Computed values

| formula | space group | theory | formation energy from the elements [eV atom⁻¹] | observed |
|---|---|---|---|---|
| Hg3Cs2S4 | No. 72 | r2SCAN+rVV10 | -0.75 | - |
| monoclinic NbInO4 | - | DFT-PBEsol | -2.30 | - |
| Nowotny chimney-ladder Mn15Si26 | - | BLYP | -0.09 | - |
| AgIO3 | No. 29 | DFT-PBEsol | -0.33 | formation enthalpy -41.8 kcal/mol, or -0.363 eV/atom |